Simulation summary

crystal & system & method & Bader charge of the La atom (defect charge +1) [e] \\
\hline
α-stannous oxide & La at the Sn position (La_Sn) & r2SCAN+rVV10 & 2.01 \\